Computed values

h-BN-like Al0.83Sc0.17N with 16.7% Ga substitution on the cation sublattice, layers constrained to be planar, stress-free, one quasi-random Al32Sc8Ga8N48 cell; HSE06 on r2SCAN+rVV10 geometries (remark: not checked against measurements); energy difference from the wurtzite phase, E − E_wurtzite 203.2 meV per formula unit
lone Sn adatom on H/Si(111) with every first-layer Si atom bearing one H, unreacted with the surface; PBEsol (remark: the same calculation in r2SCAN+rVV10 missed its lab check; the program warned about an electronic state); binding energy relative to the free atom (positive = bound) 1.00 eV
low-density non-crystalline InGaZnO4 (mass density 4.75 g/cm³), In atom (neighbours O at 2.09, 2.10, 2.14, 2.21 and 2.22 Å; nearest metal Ga at 2.99 Å; 3.76 Å from the defect) at an O vacancy holding one H (charge 0; as H on metal; the missing O was bonded to 1 In, 1 Ga and 1 Zn; nearest metals In at 1.7 Å, Zn at 2.2 Å, Zn at 3.2 Å, In at 3.4 Å and Ga at 3.4 Å); LAK on r2SCAN geometries (remark: not checked against measurements; a learned potential made the glass; the isotropic part lacks core polarization; this form is never the stable one in HSE06); isotropic hyperfine constant A_iso of ¹¹⁵In 106 MHz; ¹¹⁵In hyperfine coupling tensor principal component (smallest in magnitude) 103 MHz; ¹¹⁵In hyperfine coupling tensor principal component (intermediate in magnitude) 104 MHz; ¹¹⁵In hyperfine coupling tensor principal component (largest in magnitude) 112 MHz
titanium monosilicide in Pnma, V_Si center; r2SCAN (remark: this method missed its lab check on diffusion in compounds; uses lower magnetic states in which it wasn't relaxed); Em (∥ a) 2.91 eV; diffusion activation energy Q along the a axis, defect formation plus migration, stoichiometric composition at 300 °C 5.23 eV; migration barrier along b 0.79 eV; b-axis diffusion activation energy, E_f + Em, stoichiometric crystal at 300 °C 3.10 eV; migration barrier along c 2.91 eV; activation energy for diffusion along c (formation + migration), stoichiometric crystal at 300 °C 5.23 eV
Al in Fm-3m, open step along [11-2] on the (111) surface, unreconstructed, one layer high, from the vicinal (354) surface with terraces 11.4 Å wide, for the Al atom with 8 neighbours within 3.41 Å; PBEsol; outward relaxation perpendicular to the vicinal surface relative to the bulk-terminated position -0.03 Å; average relative bond-length change Δd/d_bulk -0.5 %
anatase TiO2 with 1 Al for Ti and 1 F for O in 16 formula units, lowest arrangement found, stress-free, space group Pm, the ideal anatase cell's axes a ≤ b; r2SCAN+rVV10 (remark: this method missed its lab check); soft-mode frequency ωs in the a direction 257 cm^-1; b-axis soft-mode frequency 204 cm^-1; frequency of the soft mode polarized along c 322 cm^-1; soft-mode fraction of the ionic dielectric constant along a 0.39; ratio of the soft-mode dielectric strength to the ionic permittivity along b 0.18; Δε_soft/ε_ion along c 0.14
(111)-cut slab of cubic HfO2 (P-43m) with 5 cationic layers and vacuum on both sides, at -4.5% biaxial strain, bare, held to its symmetry; r2SCAN+rVV10 (remark: not checked against measurements; keeps its phase only while its symmetry is held); layer-resolved ECoN, cation layer 1 from the positive (P+) polar surface 6.6; layer-resolved ECoN, cation layer 2 from the positive (P+) polar surface 7.2; layer-resolved ECoN, cation layer 3 from the positive (P+) polar surface 7.2; layer-resolved ECoN, cation layer 4 from the positive (P+) polar surface 7.2; layer-resolved ECoN, cation layer 5 from the positive (P+) polar surface 6.7
CH3NC(CH3)NC* + O* → CH2NC(CH3)NC* + OH* on Ru(0001); optB88-vdW//rev-vdW-DF2 (remark: not checked against measurements); reaction energy with each species adsorbed separately 0.44 eV
bimolecular gas-phase exchange WO2Cl2 + BH3 → WH(O)2Cl + BH2Cl; collision-limit rate theory on PBE0-D3(BJ)//ωB97X-D3(BJ) (remark: not checked against measurements; no saddle was found, and the real rate may be far lower); log10 of the upper-bound bimolecular rate constant in cm³/(molecule·s) at 100 °C (high-pressure limit) -12.1; log10 of the upper-bound bimolecular rate constant in cm³/(molecule·s) at 200 °C (high-pressure limit) -11.3; log10 of the upper-bound bimolecular rate constant in cm³/(molecule·s) at 300 °C (high-pressure limit) -10.7; log10 of the upper-bound bimolecular rate constant in cm³/(molecule·s) at 400 °C (high-pressure limit) -10.3
aqueous conversion of [Cu(C2H7NO)2(H2O)2]²⁺ (octahedral, doublet, ligand bound by 2 alcohol OH and 2 amine N, protonated at coordinated alcohol O ×2) to [Cu(C2H7NO)2(H2O)3]²⁺ (octahedral, doublet, ligand bound by 1 alcohol OH and 2 amine N, protonated at alcohol O and coordinated alcohol O), balanced by liquid water; ligand, in any protonation state: ethanolamine; PBE0-D3(BJ)/SMD//B3LYP-D4 with no outer waters (remark: not checked against measurements); ΔG⦵ at 25 °C 12.4 kJ/mol
Si2ON2 in Cmc21, Sc on Si's site; G0W0@r2SCAN + r2SCAN relaxation energies (remark: less sure for a partly filled d or f shell; an unsure finite-size correction; the host's gap may be too narrow; not converged with the cell's size; not checked against measurements); (1−/3−) defect level above the top of the valence band 7.07 eV
gaseous WOF4, 10 Pa in 100 Pa of N2; unimolecular rate theory on r2SCAN-D4//PBE0-D3(BJ) (remark: the same calculation in ωB97M-V missed its lab check on main-group rates); upper bound on the total one-step unimolecular decomposition rate constant, as log10(k/s⁻¹), at 100 °C -58.8; upper bound on the total one-step unimolecular decomposition rate constant, as log10(k/s⁻¹), at 200 °C -42.5; upper bound on the total one-step unimolecular decomposition rate constant, as log10(k/s⁻¹), at 300 °C -31.9; upper bound on the total one-step unimolecular decomposition rate constant, as log10(k/s⁻¹), at 400 °C -24.5
gaseous Te(NCO)2⁺, doublet, cation of: bis(isocyanato)tellurium; ωB97X-D3(BJ); shortest centre–ligand Te–N bond distance 1.914 Å; longest Te(center)–N(ligand) distance 1.927 Å; nitrogen–tellurium–nitrogen angle 97 °
gas-phase dissociative electron attachment e⁻ + TaCl4(NEt2) → TaCl4⁻ + NEt2; PBE0-D3(BJ)//ωB97X-D3(BJ) (remark: not checked against measurements; a ground state's spin is unsure); thermodynamic threshold (T = 0 K) 1.43 eV
gas-phase reaction BMe2(OH) → BMe(OH) + Me; a collision-limit estimate on CCSD(T)//PBE0-D3(BJ) (remark: not checked against measurements); log10 of an upper bound on the high-pressure rate constant in s⁻¹ at 200 °C -28.8; log10 of an upper bound on the high-pressure rate constant in s⁻¹ at 300 °C -20.5; log10 of an upper bound on the high-pressure rate constant in s⁻¹ at 400 °C -14.7
monoclinic zirconium dioxide, V_O–Cl_O, charge -2, spin 1/2, on the O site with 4 Zr at a mean 2.21 Å and the O site with 3 Zr at a mean 2.09 Å, about C1 symmetry, nucleus: Zr with 5 O at 2.13 to 2.45 Å and 1 Cl at 2.41 Å, 3.19 Å from the atom with the most spin; HSE06; net spin within the atom's Voronoi cell 0.207 electrons; s-projected spin magnetization within the atom's PAW sphere 0.016 electrons; Np↑ − Np↓ in the atom's PAW sphere 0.002 electrons; d-projected spin magnetization within the atom's PAW sphere 0.123 electrons